{"compound": "wurtzite Zn0.67Mg0.33O(0001) film sandwiched between C-terminated TaC(111) electrodes under short-circuit conditions", "system": "8 cation planes thick, ordered alloy with zigzag chains of the rarer cation, rock-salt TaC strained to fit the film, abrupt single-domain model, planes counted from the interface that the polarization points away from", "method": "r2SCAN+rVV10", "remark": "not checked against measurements", "out-of-plane polar offset Δz(cation–anion) at cation plane 7 [angstrom]": 0.65, "out-of-plane polar offset Δz(cation–anion) at cation plane 8 [angstrom]": 0.68}